Computed values

formula	case	functional	Wiberg bond index (WBI) for the B-O bond to the departing group	charge of the central B in Knizia's intrinsic atomic orbital scheme [e]	intrinsic atomic orbital (IAO) charge of the departing oxygen [e]
the second transition state in the aqueous cleavage of the B-O bond of BF2-OSi(OH)3 (a cluster model of borosilicate glass) by H3PO4 with H3O⁺	3 further explicit waters, etchant at 1 mol/L, its parts already together, associative path; at this point: H transfer	ωB97M-V/SMD//B3LYP-D4	0.68	1.02	-0.83